First-principles data

Q: What does PBEsol on rescaled r2SCAN geometries give for cleavage through a sheet of Al on Ru sites in the (0001) plane of Ru [P63/mmc] (3.95 Al per nm² or 1 per 4 primitive cells of the plane, neutral cell, cut between atomic planes 2.13 Å apart) (remark: not checked against measurements; may be of another magnetic state)?
A: The relaxed work of separation (both faces together) is 5.51 J/m².

Q: What does r2SCAN give for cleavage fracture on (100) planes in Cu [Fm-3m] (cleaved between atomic layers spaced 1.79 Å apart) (remark: not checked against measurements)?
A: The relaxed work of separation (both faces together, in the 1×1 cell) is 3.49 J/m², the rigid work of separation (both faces together, unrelaxed) is 3.52 J/m², the peak traction (in rigid separation) is 23.6 GPa, the opening at the peak traction is 0.6 Å and the rigid work of separation per broken bond is 0.35 eV.

Q: What does RPBE on rescaled PBEsol geometries give for cleavage fracture on (0001) planes in Co [P63/mmc] (cleaved between atomic layers spaced 1.98 Å apart) (remark: not checked against measurements)?
A: The relaxed work of separation (both faces together, in the 1×1 cell) is 3.78 J/m², the rigid work of separation (both faces together, unrelaxed) is 3.86 J/m² and the peak traction (in rigid separation, estimated at PBEsol's peak opening) is 28.7 GPa.

Task: estimate the r2SCAN+rVV10 on r2SCAN geometries result for cleavage on the (210) plane of Si [Fd-3m] (with a stepped cut in a cell of 6.66 × 10.18 Å at 103°) (remark: not checked against measurements).
Answer: relaxed work of separation (both faces together, for the lowest structure found in r2SCAN) 3.52 J/m²

Task: estimate the PBEsol on rescaled r2SCAN geometries result for cleavage through a sheet of Sb on Al sites in the (111) plane of Al [Fm-3m] (3.63 Sb per nm² or 1 per 4 primitive cells of the plane, neutral cell, cut between atomic planes 2.30 Å apart) (remark: not checked against measurements).
Answer: relaxed work of separation (both faces together) 1.317 J/m²

Q: What does r2SCAN give for cleavage fracture on (111) planes in TiN [Fm-3m] (fracture surfaces ending in N and Ti layers respectively, originally 1.22 Å apart) (remark: not checked against measurements; r2SCAN probably overstates the clean faces' magnetism)?
A: The relaxed work of separation (both faces together, in the 1×1 cell) is 7.08 J/m², the rigid work of separation (both faces together, unrelaxed) is 10.55 J/m², the peak traction (in rigid separation) is 67.7 GPa, the opening at the peak traction is 0.67 Å and the rigid work of separation per broken bond is 1.70 eV.

Q: What does RPBE on rescaled r2SCAN geometries give for cleavage on the (110) plane of HfN [Fm-3m] (cut between atomic planes 1.60 Å apart, with Hf and N outermost on both sides) (remark: not checked against measurements)?
A: The relaxed work of separation (both faces together, in the 1×1 cell) is 4.65 J/m², the rigid work of separation (both faces together, unrelaxed) is 5.06 J/m² and the peak traction (in rigid separation, estimated at r2SCAN's peak opening) is 37.5 GPa.